[ωB97X-D3(BJ)] gaseous ZnEt(OSiH3)⁻, doublet, anion of: ethyl(siloxo)zinc: central atom–ligand distance d(Zn–C) = 2.042 Å, Zn–O distance = 1.936 Å, angle C-Zn-O = 116 degrees
[ωB97X-D3(BJ)] the transition state of the gas-phase ligand exchange Zn(CH3)2 + SiH2Cl2 → Zn(CH3)Cl + SiH2ClCH3, singlet path: length of the breaking Zn–C bond = 2.13 Å, bond order (Mayer) of the Zn–C bond undergoing cleavage = 0.52, length of the breaking Si–Cl bond = 2.15 Å, bond order (Mayer) of the Si–Cl bond undergoing cleavage = 0.91, distance between the Zn and Cl atoms of the bond being made = 2.58 Å, Mayer bond order of the forming Zn-Cl bond = 0.28
[ωB97X-D3(BJ)] gaseous ZnMeF⁻, doublet, anion of: fluoro(methyl)zinc (remark: the ion is at best metastable): Zn–C distance = 2.035 Å, Zn–F distance = 1.888 Å, angle C-Zn-F = 122 degrees
[ωB97X-D3(BJ)] gas-phase proton-transfer reaction Zn(C2H5)2 + HI → Zn(C2H5)I + C2H6: length of the reacting Zn–C bond in the first reactant = 1.96 Å, Mayer bond order of the reacting Zn-C bond in the first reactant = 0.97, q(Zn) (Hirshfeld, reactant 1) = 0.48 e, length of the hydrogen–iodine bond that reacts in the second reactant = 1.61 Å, MBO of the reacting H–I bond in reactant 2 = 0.99
[ωB97X-D3(BJ)] gaseous ZnEt2(AsH3)⁻, doublet, anion of: (arsine)diethylzinc (remark: the ion is at best metastable): central atom–ligand distance d(Zn–C) = 2.029 Å, Zn–As distance = 2.578 Å, angle As-Zn-C = 113 degrees, C–Zn–C angle = 134 degrees
[ωB97X-D3(BJ)] gaseous ZnEt(OSiMe3)⁻, doublet, anion of: ethyl(trimethylsiloxo)zinc (remark: the ion is at best metastable): central atom–ligand distance d(Zn–C) = 2.045 Å, Zn–O distance = 1.931 Å, angle C-Zn-O = 116 degrees
[ωB97X-D3(BJ)] gaseous ZnEt(SH), name: ethyl(sulfanyl)zinc: central atom–ligand distance d(Zn–C) = 1.944 Å, Zn–S distance = 2.173 Å, angle C-Zn-S = 179 degrees
[ωB97X-D3(BJ)] gaseous ZnMe(NiPr2)⁻, doublet, anion of: (diisopropylamido)(methyl)zinc (remark: the ion is at best metastable): central atom–ligand distance d(Zn–C) = 2.027 Å, Zn–N distance = 1.925 Å, angle C-Zn-N = 130 degrees
[ωB97X-D3(BJ)] reactant complex of the gas-phase ligand exchange Mo(CH2CHCH2)Cp(CO)2 + Zn(C2H5)2 → Mo(C2H5)Cp(CO)2 + Zn(CH2CHCH2)(C2H5), total electron spin 0: r_Zn–C (bond formed during the reaction) = 2.47 Å, Mayer bond order of the Zn–C bond formed in the reaction = 0.54
[ωB97X-D3(BJ)] gaseous ZnMe(NHMe)⁺, doublet, cation of: methyl(methylamido)zinc: central atom–ligand distance d(Zn–C) = 1.911 Å, Zn–N distance = 1.966 Å, angle C-Zn-N = 179 degrees
[ωB97X-D3(BJ)] entrance-channel complex of the gas-phase Zn(CH3)2 + SiH3N(CH3)2 → Zn(N(CH3)2)(CH3) + SiH3CH3 exchange reaction, total electron spin 0: scissile Zn–C bond distance = 1.97 Å, Mayer bond order for the zinc–carbon bond that undergoes cleavage in the reaction = 1.01, scissile Si–N bond distance = 1.75 Å, Mayer bond order for the silicon–nitrogen bond that undergoes cleavage in the reaction = 0.95, r_Zn–N (bond formed during the reaction) = 2.35 Å, Mayer bond order of the Zn–N bond formed in the reaction = 0.15
[PBE0-D3(BJ)] gaseous Zn(iPr)2: Zn-C bond length (central atom to ligand) = 1.955 Å, intrinsic atomic orbital partial charge on the central zinc = 1.12 e, Q_Bader of the central Zn = 0.79 e
[PBE0-D3(BJ)] gaseous ZnMe2: Zn-C bond length (central atom to ligand) = 1.926 Å, intrinsic atomic orbital partial charge on the central zinc = 1.17 e, Q_Bader of the central Zn = 0.82 e
[ωB97X-D3(BJ)] gaseous ZnEt(NHMe), name: ethyl(methylamido)zinc: central atom–ligand distance d(Zn–C) = 1.940 Å, Zn–N distance = 1.813 Å, angle C-Zn-N = 180 degrees
[ωB97X-D3(BJ)] gaseous ZnMeI, name: iodo(methyl)zinc: Zn–C distance = 1.934 Å, Zn–I distance = 2.416 Å, angle C-Zn-I = 180 degrees
[PBE0-D3(BJ)] gaseous ZnMe(NHEt): Zn-C bond length (central atom to ligand) = 1.911 Å, Zn-N bond length (central atom to ligand) = 1.805 Å, intrinsic atomic orbital partial charge on the central zinc = 1.25 e, Q_Bader of the central Zn = 0.93 e
[ωB97X-D3(BJ)] gas-phase silyl group transfer between Zn(C2H5)2 and SiH2Cl2 producing Zn(SiHCl2)(C2H5) and C2H6: length of the reacting Zn–C bond in the first reactant = 1.96 Å, Mayer bond order of the reacting Zn-C bond in the first reactant = 0.97, q(Zn) (Hirshfeld, reactant 1) = 0.48 e, length of the hydrogen–silicon bond that reacts in the second reactant = 1.47 Å, MBO of the reacting H–Si bond in reactant 2 = 0.94
[ωB97X-D3(BJ)] gaseous ZnMe(NCO)⁺, doublet, cation of: (isocyanato)(methyl)zinc: central atom–ligand distance d(Zn–C) = 1.913 Å, Zn–N distance = 1.979 Å, angle C-Zn-N = 180 degrees
[ωB97X-D3(BJ)] gaseous ZnEt(NiPr2)⁻, doublet, anion of: (diisopropylamido)(ethyl)zinc (remark: the ion is at best metastable): central atom–ligand distance d(Zn–C) = 2.038 Å, Zn–N distance = 1.948 Å, angle C-Zn-N = 127 degrees
[ωB97X-D3(BJ)] gaseous ZnMe(NEtMe)⁺, doublet, cation of: (ethylmethylamido)(methyl)zinc: central atom–ligand distance d(Zn–C) = 1.913 Å, Zn–N distance = 1.953 Å, angle C-Zn-N = 178 degrees
[ωB97X-D3(BJ)] gaseous ZnPh2⁻, doublet, anion of: diphenylzinc (remark: the ion is at best metastable): central atom–ligand distance d(Zn–C) = 2.040 Å, C–Zn–C angle = 119 degrees
[ωB97X-D3(BJ)] gaseous Zn(iPr)⁻, singlet, anion of: isopropylzinc: central atom–ligand distance d(Zn–C) = 2.197 Å
[PBE0-D3(BJ)] gaseous [Zn(nPr)2]2: Zn-C bond length (central atom to ligand) = 1.947 Å, intrinsic atomic orbital partial charge on the central zinc = 1.13 e, Q_Bader of the central Zn = 0.78 e, separation of the two central atoms = 3.104 Å
[ωB97X-D3(BJ)] gaseous ZnPh, name: phenylzinc: central atom–ligand distance d(Zn–C) = 2.001 Å
[PBE0-D3(BJ)] gaseous ZnPh2: Zn-C bond length (central atom to ligand) = 1.916 Å, intrinsic atomic orbital partial charge on the central zinc = 1.19 e, Q_Bader of the central Zn = 0.85 e
[ωB97X-D3(BJ)] gas-phase proton-transfer reaction Zn(CH3)2 + HCl → Zn(CH3)Cl + CH4: length of the reacting Zn–C bond in the first reactant = 1.94 Å, Mayer bond order of the reacting Zn-C bond in the first reactant = 1.01, q(Zn) (Hirshfeld, reactant 1) = 0.48 e, length of the hydrogen–chlorine bond that reacts in the second reactant = 1.28 Å, MBO of the reacting H–Cl bond in reactant 2 = 0.99
[ωB97X-D3(BJ)] pre-reaction complex of the gas-phase ligand exchange Ga(CH3)3 + Zn(C2H5)2 → Ga(C2H5)(CH3)2 + Zn(C2H5)(CH3), total electron spin 0: r_Zn–C (bond formed during the reaction) = 2.81 Å, Mayer bond order of the Zn–C bond formed in the reaction = 0.09
[ωB97X-D3(BJ)] the gas-phase ligand exchange Zn(C2H5)2 + Al(CH3)3 → Zn(C2H5)(CH3) + Al(C2H5)(CH3)2: r(Zn–C) for the bond formed in the first product = 1.94 Å, Mayer's bond order for the new zinc-carbon bond in the first-listed product = 1.01, charge on Zn in the first product from Hirshfeld population analysis = 0.48 e, new Al–C bond length in the second product = 1.96 Å, Mayer bond order of the new Al-C bond in the second product = 1.01, net charge on Al in the second product from Hirshfeld population analysis = 0.58 e